triclinic BaAuF6 (space group P-1) | r2SCAN meta-GGA | rms displacement of Ba along the a axis at 298 K 0.096 Å | square root of the b-axis mean-square displacement of Ba at 298 K 0.106 Å | rms vibrational amplitude of barium in the c direction at 298 K 0.106 Å | rms displacement of Au along the a axis at 298 K 0.087 Å | square root of the b-axis mean-square displacement of Au at 298 K 0.091 Å | rms vibrational amplitude of gold in the c direction at 298 K 0.091 Å
hexagonal K2Mn3V2O8(CO3) (space group P6_3/m) | r2SCAN+U | rms vibrational amplitude of carbon in the c direction at 298 K 0.095 Å | rms displacement of C perpendicular to c at 298 K 0.087 Å | rms vibrational amplitude of oxygen in the c direction at 298 K 0.109 Å | rms displacement of O perpendicular to c at 298 K 0.103 Å
orthorhombic CaAuIn (space group Pnma) | r2SCAN meta-GGA | rms displacement of Ca along the a axis at 298 K 0.109 Å | square root of the b-axis mean-square displacement of Ca at 298 K 0.111 Å | rms vibrational amplitude of calcium in the c direction at 298 K 0.113 Å | rms displacement of Au along the a axis at 298 K 0.114 Å | square root of the b-axis mean-square displacement of Au at 298 K 0.102 Å | rms vibrational amplitude of gold in the c direction at 298 K 0.108 Å
AlNbO4 (space group P2/c) | r2SCAN meta-GGA | rms displacement of O along the a axis at 298 K 0.068 Å | square root of the b-axis mean-square displacement of O at 298 K 0.069 Å | rms vibrational amplitude of oxygen in the c direction at 298 K 0.066 Å
SrNi2V2O8 (space group R-3) | r2SCAN+U | rms vibrational amplitude of strontium in the c direction at 298 K 0.115 Å | rms displacement of Sr perpendicular to c at 298 K 0.138 Å | rms vibrational amplitude of nickel in the c direction at 298 K 0.085 Å | rms displacement of Ni perpendicular to c at 298 K 0.069 Å | rms vibrational amplitude of vanadium in the c direction at 298 K 0.073 Å | rms displacement of V perpendicular to c at 298 K 0.069 Å
orthorhombic MnPd2 (space group Pnma) | r2SCAN meta-GGA | rms displacement of Mn along the a axis at 298 K 0.082 Å | square root of the b-axis mean-square displacement of Mn at 298 K 0.081 Å | rms vibrational amplitude of manganese in the c direction at 298 K 0.080 Å | rms displacement of Pd along the a axis at 298 K 0.076 Å | square root of the b-axis mean-square displacement of Pd at 298 K 0.075 Å | rms vibrational amplitude of palladium in the c direction at 298 K 0.077 Å
orthorhombic BaTeS3 (space group Pnma) | r2SCAN+rVV10 | rms displacement of Ba along the a axis at 298 K 0.129 Å | square root of the b-axis mean-square displacement of Ba at 298 K 0.140 Å | rms vibrational amplitude of barium in the c direction at 298 K 0.123 Å | rms displacement of Te along the a axis at 298 K 0.102 Å | square root of the b-axis mean-square displacement of Te at 298 K 0.106 Å | rms vibrational amplitude of tellurium in the c direction at 298 K 0.115 Å
orthorhombic BaSrZnS3 (space group Pnma) | r2SCAN+rVV10 | rms displacement of Zn along the a axis at 298 K 0.095 Å | square root of the b-axis mean-square displacement of Zn at 298 K 0.102 Å | rms vibrational amplitude of zinc in the c direction at 298 K 0.097 Å | rms displacement of S along the a axis at 298 K 0.093 Å | square root of the b-axis mean-square displacement of S at 298 K 0.096 Å | rms vibrational amplitude of sulfur in the c direction at 298 K 0.096 Å
tetragonal CrVAsO6 (space group P4_2nm) | r2SCAN+U | rms vibrational amplitude of oxygen in the c direction at 298 K 0.058 Å | rms displacement of O perpendicular to c at 298 K 0.066 Å
monoclinic Tb2Cu(SO4)2(OH)4 (space group P2_1/c) | r2SCAN meta-GGA | rms displacement of H along the a axis at 298 K 0.124 Å | square root of the b-axis mean-square displacement of H at 298 K 0.176 Å | rms vibrational amplitude of hydrogen in the c direction at 298 K 0.171 Å | rms displacement of S along the a axis at 298 K 0.067 Å | square root of the b-axis mean-square displacement of S at 298 K 0.081 Å | rms vibrational amplitude of sulfur in the c direction at 298 K 0.082 Å
monoclinic ZrMo2O8 (space group C2/c) | r2SCAN meta-GGA | rms displacement of O along the a axis at 298 K 0.111 Å | square root of the b-axis mean-square displacement of O at 298 K 0.109 Å | rms vibrational amplitude of oxygen in the c direction at 298 K 0.107 Å
double perovskite LiPr2OsO6 | r2SCAN meta-GGA | rms displacement of Li along the a axis at 298 K 0.123 Å | square root of the b-axis mean-square displacement of Li at 298 K 0.132 Å | rms vibrational amplitude of lithium in the c direction at 298 K 0.110 Å | rms displacement of Pr along the a axis at 298 K 0.077 Å | square root of the b-axis mean-square displacement of Pr at 298 K 0.075 Å | rms vibrational amplitude of praseodymium in the c direction at 298 K 0.072 Å
DyMoO4F (space group P21/c) | r2SCAN meta-GGA | rms displacement of O along the a axis at 298 K 0.107 Å | square root of the b-axis mean-square displacement of O at 298 K 0.103 Å | rms vibrational amplitude of oxygen in the c direction at 298 K 0.103 Å | rms displacement of F along the a axis at 298 K 0.109 Å | square root of the b-axis mean-square displacement of F at 298 K 0.099 Å | rms vibrational amplitude of fluorine in the c direction at 298 K 0.095 Å
tetragonal Ba3Sc2O5F2 (space group I4/mmm) | r2SCAN meta-GGA | rms vibrational amplitude of fluorine in the c direction at 298 K 0.104 Å | rms displacement of F perpendicular to c at 298 K 0.147 Å
monoclinic LiCrBr4 (space group P2/m) | r2SCAN+U+rVV10 | rms displacement of Li along the a axis at 298 K 0.189 Å | square root of the b-axis mean-square displacement of Li at 298 K 0.152 Å | rms vibrational amplitude of lithium in the c direction at 298 K 0.147 Å | rms displacement of Cr along the a axis at 298 K 0.113 Å | square root of the b-axis mean-square displacement of Cr at 298 K 0.092 Å | rms vibrational amplitude of chromium in the c direction at 298 K 0.104 Å
trigonal NiPtF6 (space group P-31c) | r2SCAN+U | rms vibrational amplitude of nickel in the c direction at 298 K 0.077 Å | rms displacement of Ni perpendicular to c at 298 K 0.080 Å | rms vibrational amplitude of platinum in the c direction at 298 K 0.066 Å | rms displacement of Pt perpendicular to c at 298 K 0.070 Å | rms vibrational amplitude of fluorine in the c direction at 298 K 0.107 Å | rms displacement of F perpendicular to c at 298 K 0.098 Å